Computed values

Task: estimate the transition-state theory on r²SCAN+rVV10 (no better than guessing on published processes) result for the initial uptake of TaCl5 after the inhibitor (dimethylamino)trimethylsilane (100 Pa; a full layer wherever it stays) on clean (110) surface of tungsten in comparison with amorphous SiO2 bearing 4.1 OH per square nanometer (precursor at 10 Pa) (remark: this method missed its lab check on sticking probabilities; first steps on ideal surfaces, not a film's selectivity; one patch of a glass that a learned potential made; the slab has a lower form; this approach missed its lab check on selectivity; uptake on W(110) is rough).
Answer: log10 of the uptake rate on W(110) over that on SiO2 (250 °C) 13.6